Computed values

Task: estimate the r2SCAN result for Pb at the Σ7 (321)[-111] symmetric tilt grain boundary in fcc Au (most stable site, one solute atom per 0.95 nm²).
Answer: distance from the Pb solute to the nearest Au atom 2.88 angstrom, QTAIM charge of the Pb solute 0.78 e and Voronoi volume of the Pb solute 21.2 Å^3

Task: estimate the rev-vdW-DF2//r²SCAN+rVV10 result for the etch step (*Si)2(*SiH)Si(NH2) + HF(g) + H2O(g) → (*Si)2(*SiH)SiF + H2O(g) + NH3(g) (HF replacing NH2, with H2O as the proton's relay) on Si(100)-(2×1), with one NH2 and one H on each dimer, and every NH2 on the same side of the row (1.18 nm² cell) (remark: r2SCAN+rVV10 missed its lab check on barriers).
Answer: activation energy from the adsorbed state 0.48 eV, barrier height relative to the separated reactants -0.88 eV, reverse barrier height measured from the adsorbed product state 0.61 eV and effective activation energy E_a,eff (largest rise from any state to any subsequent state, desorption included) 0.71 eV